compound	symmetry	functional	remark	onset of direct absorption at 1 per μm [eV]	computed onset above band gap [eV]	onset of direct absorption at 10 per μm [eV]	direct absorption at 589 nm [per μm]	efficiency of an ideal solar cell 0.5 μm thick by direct absorption [%]
Mg3MoN4	No. 12	r2SCAN shifted to the HSE06 gap	-	3.29	0.58	3.58	0.00	1.9
NaDySe2	R-3m	r2SCAN+rVV10 shifted to the HSE06 gap	4f levels left out	3.66	1.04	3.72	0.00	0.5
Sr3CaMnO6	No. 167	r2SCAN+U shifted to the HSE06 gap	-	4.09	0.00	4.10	0.00	0.0
MgAu2(SO4)4	No. 43	r2SCAN shifted to the HSE06 gap	-	3.71	0.12	3.80	0.00	0.6
NaC3H2O3N3·H2O	P-1	r2SCAN+rVV10 shifted to the HSE06 gap	-	6.17	0.00	6.19	0.00	0.0
RbK2GaI4	No. 10	r2SCAN+rVV10 shifted to the HSE06 gap	-	4.01	0.10	4.37	0.00	0.0
Mg2Mn2Ta2O9	P-3c1	r2SCAN+U shifted to the HSE06 gap	-	4.63	0.32	4.75	0.00	0.0
K3TaO4	No. 42	r2SCAN shifted to the HSE06 gap	-	6.49	0.90	7.03	0.00	0.0